Simulation summary

When FeRh₄Zn₂In in P4/mmm, no. 123 is calculated with r²SCAN, the real permittivity ε′ at 633 nm is 1.7 and the imaginary part of the dielectric function at 633 nm is 25.
We ran r²SCAN on Y₆As₅Se in C2/m, no. 12 and found that its 4d-projected local density of states at the Fermi level per eV per yttrium atom is 0.27, its 4s-projected local density of states at the Fermi level per eV per arsenic atom is 0.001, its 4p-projected local density of states at the Fermi level per eV per arsenic atom is 0.052 and its 4p-projected local density of states at the Fermi level per eV per selenium atom is 0.037.
We ran r²SCAN on Cu₈Au₄In in Pmm2, no. 25 and found that its plasma energy is 6.46 eV, its RMS Fermi velocity is 8.78 ×10⁵ m/s, its ρ0λ product is 10.8 ×10⁻¹⁶ Ω m², its lowest free-carrier plasma energy is 5.47 eV, its plasma frequency along the direction where it is highest is 7.09 eV and its ρλ product along the best axis is 8.46 ×10⁻¹⁶ Ω m².
We ran r2SCAN+rVV10 shifted to the HSE06 gap on CaZnAsBr in R-3m, no. 166 and found that its long-wavelength refractive index is 2.56, its high-frequency dielectric constant ε∞ is 6.53, its index of refraction at 589 nm is 2.82, its static electronic birefringence is 0.133, its birefringence Δn at 589 nm is 0.266 and its E_onset (direct absorption, α = 1/μm) is 2.44 eV.
We ran r²SCAN on Cm₂(CN₂)NCl in Cmmm, no. 65 and found that its mean atomic volume is 16.6 Å³/atom.
When Cs2RbHg2Br7 in I4/mmm is calculated with HSE06, the theoretical Eg^dir is 1.79 eV, the theoretical E_gap with SO coupling is 0.70 eV and the theoretical minimum direct band gap with spin-orbit coupling is 1.61 eV.
We ran r²SCAN on YScHf in Cmcm, no. 63 and found that its mean Y Bader volume is 30.8 Å³, its mean Sc Bader volume is 15.6 Å³ and its mean Hf Bader volume is 32.9 Å³.
We ran r²SCAN on AgRu(SO4)2 in C2/m and found that its maximum spin moment within an atomic sphere is 0.62 μ_B.
We ran r²SCAN on Ca₂PtCu₂ in Immm, no. 71 and found that its mean atomic volume is 19.8 Å³/atom.
When Cr2WF8 in P-1 is calculated with r2SCAN+U shifted to the HSE06 gap, the long-wavelength refractive index is 1.63, the high-frequency dielectric constant ε∞ is 2.66, the index of refraction at 589 nm is 1.69, the static electronic birefringence is 0.072, the birefringence Δn at 589 nm is 0.166 and the E_onset (direct absorption, α = 1/μm) is 2.28 eV.
When Zr₄O in R-3, no. 148 is calculated with r²SCAN, the elastic modulus c11 is 201 GPa, the elastic modulus c12 is 100 GPa, the elastic modulus c13 is 80.5 GPa, the elastic modulus c33 is 223 GPa, the elastic modulus c44 is 67.5 GPa and the elastic modulus c14 is 5.7 GPa.
When C10H26Cl2N6NiO8 in P-1 is calculated with r2SCAN+rVV10, the electron density-of-states effective mass is 2.9 m_0, the CB effective density of states at 300 K is 1.3e+20 cm^-3, the splitting between the lowest CB and the next like-spin CB is 0.31 eV, the energy separation to the opposite-spin conduction band minimum is 0.06 eV, the mdh* is 15 m_0 and the effective valence band density of states (300 K) is 1.5e+21 cm^-3.
We ran r²SCAN on Au₄InSb₂ in P-1, no. 2 and found that its Fermi-level density of states is 0.35 per eV per atom.
When Nb₆C₅O in C2/m, no. 12 is calculated with r²SCAN, the bare Drude plasma energy is 4.47 eV, the minimum unscreened plasma energy over polarizations is 3.83 eV, the lowest bulk plasmon energy is 22.93 eV, the −ε′/ε″ (633 nm) is 0.50, the solar energy absorption of an opaque layer is 37 % and the luminous transmittance T_lum for a 10 nm thin film is 29 %.
We ran r2SCAN+rVV10 on CaInBr₃ in Cmcm, no. 63 and found that its mean Bader effective charge QB of Ca is 1.56 e, its mean Bader effective charge QB of In is 0.75 e and its mean Bader effective charge QB of Br is -0.77 e.
When Yb₂ScNbO₆ in Fm-3m, no. 225 is calculated with r²SCAN, the electron density-of-states effective mass is 1.4 m_0, the CB effective density of states at 300 K is 4e+19 cm^-3, the gap to the next-higher conduction band is 0.00 eV and the E(VB) − E(VB−1) is 0.00 eV.